First-principles data

formula	symmetry	case	method	remark	E$_{vac}$ − E$_{CBM}$ [eV]
Br6 Ca1 Pb2	-	point defect Pb$_{Br}^{0}$ (next to 3 Pb) in a sheet, 27-atom cell	GGA-PBEsol	doubtful	4.56
LuNbO4	C2/m	(110) surface, 11.3 Å film	N12	-	2.66
Al2C	P63/mmc	(10-10) surface, 13.5 Å film	HSE06 hybrid DFT	doubtful	3.20
(010)-oriented Cu1 K2 Nb1 Se4 surface	No. 70	6.7 Å film	HSE06 hybrid DFT	-	2.58
(010)-oriented O2 Y1 surface	No. 12	5.6 Å film	HSE06 hybrid DFT	-	1.15
C1 I2 Y2	No. 166	2D slab, 2 layers	HSE06+D3	-	4.43
BeCN2	I-42d	(110) surface, 5.4 Å film	DFT-LDA	-	1.79
(100)-oriented Ba2 Cd2 Cu2 S5 surface	No. 12	19.9 Å film	r2SCAN meta-GGA	-	2.26
(110)-oriented Br6 Tl2 Zr1 surface	No. 12	11.9 Å film	r2SCAN meta-GGA	doubtful: the cells may differ in a second way, such as a distortion that only some of them made, so their differences needn't come from the stated change	4.01
HfZr2TiS8	P2	sheet, 1 layer	mBEEF	-	5.66
Cs2PtF6	P-3m1	(11-20) surface, 6.2 Å film	GGA-PBEsol	-	3.21
(11-20)-oriented Ni1 O6 Ru1 Sr1 surface	No. 149	10.0 Å film	r2SCAN meta-GGA	-	5.68